{"formula": "Al2GaN3", "sg": "No. 139", "case": "[100] axis strained uniaxially by +3%", "xc": "revTPSS", "average electron effective mass [m0]": 0.35}
{"formula": "B1 CaS", "xc": "DFT (LDA)", "average electron effective mass [m0]": 0.38}
{"formula": "BAlN2", "sg": "R-3m", "xc": "DFT (LDA)", "average electron effective mass [m0]": 0.45}
{"formula": "CCaS3", "sg": "No. 167", "xc": "DFT-PBEsol", "average electron effective mass [m0]": 0.84}
{"formula": "CdPbS2", "sg": "No. 115", "xc": "DFT-PBEsol", "average electron effective mass [m0]": 0.35}
{"formula": "cubic SZn", "case": "under 9 GPa", "experiment": "SZn (zincblende, F-43m) at ambient pressure: electron mass 0.34 m_e (average mass at zone centre)", "xc": "GLLB-SC", "average electron effective mass [m0]": 0.22}
{"formula": "w-BN", "sg": "No. 186", "case": "under 7.5 GPa", "xc": "DFT-r2SCAN", "average electron effective mass [m0]": 0.40}
{"formula": "zinc blende BP", "experiment": "electron mass 0.67 m_e (zincblende, 300 K)", "xc": "DFT-PBEsol", "average electron effective mass [m0]": 0.31}
{"formula": "AlN2Y", "sg": "No. 156", "case": "biaxial ε∥ = -2%, (0001) plane", "xc": "DFT-PBEsol", "average electron effective mass [m0]": 0.26}
{"formula": "ScAlN2", "sg": "P4/mmm", "case": "-1.5% uniaxial strain along [110]", "xc": "GLLB-SC", "average electron effective mass [m0]": 0.34}
{"formula": "antifluorite Na2S", "case": "under 8 GPa", "xc": "DFT-PBEsol", "average electron effective mass [m0]": 0.29}
{"formula": "AsBaLi", "sg": "No. 187", "case": "under 0.5 GPa", "xc": "WC", "average electron effective mass [m0]": 0.11}